Calculated properties

Crystal & Space group & System & Method & Remark & Result & experiment \\
\hline
Gd4Mn3O12 & P-1 & - & DFT (r2SCAN) & - & magnetic moment 0.00 μB per atom & - \\
MoO10TiV2 & P4/n & - & r2SCAN+rVV10 & - & shear modulus 38 GPa; Young's modulus 88 GPa & - \\
GaO(OH) & P63mc & - & r2SCAN+rVV10 & - & density 4.85 g/cm³; energy above competing phases 79 meV/atom; cohesive energy 4.44 eV/atom & GaO(OH) (orthorhombic, Pnma): density 5.2 g/cm³ \\
NbO2 & P21/c & - & DFT (r2SCAN) & - & density 5.90 g/cm³; energy above competing phases -22 meV/atom; cohesive energy 6.83 eV/atom & NbO2 (tetragonal, I41/a): density 5.9 g/cm³ (theoretical density), cohesive energy 6.9272 eV per atom (0 K) \\
BC3Hf8N4 & R-3m & - & DFT (PBEsol) & - & calculated band gap 0.00 eV & - \\
MnNi2Pt3 & P4/mmm & (110) face & DFT (r2SCAN) & - & surface energy 2.19 J/m² & - \\
Er2Mg2Ru & I4/mmm & (001) face, terminated at a different atomic plane & DFT (r2SCAN) & - & work function 3.18 eV & - \\
Tb2Ni2O7 & Fd-3m & (111) surface, no spin & DFT (r2SCAN) & may be polar & surface energy 1.38 J/m² & - \\